[r2SCAN with HSE06 band edges] Nb4N5 contact on GaN (0001) (remark: this method failed its lab check): n-type Schottky barrier = 0.79 eV, p-type Schottky barrier = 2.37 eV
[r2SCAN with HSE06 band edges] Mo3Si contact on diamond (110) (remark: this method failed its lab check): n-type Schottky barrier = 4.36 eV, p-type Schottky barrier = 0.93 eV
[r2SCAN with HSE06 band edges] Hf3Si2 contact on GaSb (001) (remark: this method failed a lab check: a barrier's change between two contacts on one III–V crystal; this method failed a lab check: a barrier's change between two nitrides or other such compounds on Si or Ge): n-type Schottky barrier = 0.37 eV, p-type Schottky barrier = 0.17 eV
[r2SCAN+rVV10 with HSE06 band edges] monolayer WSSe (S side down) on VN(100) (remark: this method failed a lab check: a barrier's change between two contacts, against spectra): n-type Schottky barrier = 0.244 eV, p-type Schottky barrier = 1.686 eV
[r2SCAN with HSE06 band edges] Ta contact on 6H-SiC (000-1) (remark: this method failed its lab check): n-type Schottky barrier = 0.39 eV, p-type Schottky barrier = 2.52 eV [observed: Ta on SiC (4H): Schottky barrier for electrons 1.1 eV ((0001) face, I-V)]
[r2SCAN+rVV10 with HSE06 band edges] Mg (0001)/SrF2 (110) interface: n-type Schottky barrier = 2.25 eV
[r2SCAN+rVV10 with HSE06 band edges] PtGe (001)/Cu2CdSiTe4 (103) interface (remark: this method failed a lab check: a barrier's change between two metals on one substrate): n-type Schottky barrier = 0.78 eV, p-type Schottky barrier = 0.36 eV
[r2SCAN+rVV10 with HSE06 band edges] 1T-TaS2–1L-MoSi2N4 interface (remark: this method failed a lab check: a barrier's change between two contacts, against spectra): n-type Schottky barrier = 1.566 eV, p-type Schottky barrier = 0.811 eV
[r2SCAN with HSE06 band edges] Nb3Au2 contact on c-BN (001) (remark: this method failed its lab check): n-type Schottky barrier = 3.33 eV, p-type Schottky barrier = 2.45 eV
[r2SCAN+rVV10 with HSE06 band edges] TiW (110) [bcc (110)]/KErTe2 (10-14) interface (remark: this method failed a lab check: a barrier's change between two metals on one substrate; 4f levels left out): n-type Schottky barrier = 0.17 eV, p-type Schottky barrier = 1.48 eV
[r2SCAN with HSE06 band edges] ZrNi2Ga on AlGaN2(000-1) (remark: this method failed its lab check): n-type Schottky barrier = 2.18 eV, p-type Schottky barrier = 2.01 eV
[r2SCAN+rVV10 with HSE06 band edges] ZrRh3 (100)/monoclinic Al2O3 (100) interface (remark: this method failed a lab check: a barrier's change between two metals on one substrate): n-type Schottky barrier = 1.77 eV, p-type Schottky barrier = 4.87 eV
[r2SCAN with HSE06 band edges] RhIn contact on GaN (0001) (remark: this method failed its lab check): n-type Schottky barrier = 0.81 eV, p-type Schottky barrier = 2.34 eV
[r2SCAN+rVV10 with HSE06 band edges] Pm-3m LaPb3(100) on P21/m Zn3Mo2O9(10-2) (remark: this method failed a lab check: a barrier's change between two metals on one substrate): n-type Schottky barrier = 0.76 eV, p-type Schottky barrier = 3.65 eV
[r2SCAN with HSE06 band edges] Pd3P on InAlAs2(001) (remark: this method failed its lab check): n-type Schottky barrier = 0.55 eV, p-type Schottky barrier = 0.81 eV
[r2SCAN+rVV10 with HSE06 band edges] Bi (0001)/WO3 (001) interface: n-type Schottky barrier = 0.39 eV